First-principles data

crystal  symmetry  case  functional  remark  result
TaN (tantalum mononitride)  P-62m  P at a vacancy trap on the N sublattice, P adjacent to 5 Ta and 2 N  DFT-r2SCAN  not checked against measurements; the small cell strains the interstitial, raising its energy  E_b of interstitial P to the vacancy (no ZPE, E_b > 0 for attraction) 4.17 eV; ZPE-corrected binding energy of interstitial phosphorus to the vacancy (positive for attraction) 4.16 eV
MoN (molybdenum mononitride)  Pnma  P at a vacancy trap on the Mo sublattice, P adjacent to 3 N  RPBE on rescaled r2SCAN geometries  not checked against measurements; the small cell strains the interstitial, raising its energy  E_b of interstitial P to the vacancy (no ZPE, E_b > 0 for attraction) 1.52 eV; P–vacancy binding energy (relative to interstitial P, positive for attraction, with r2SCAN ZPE correction) 1.54 eV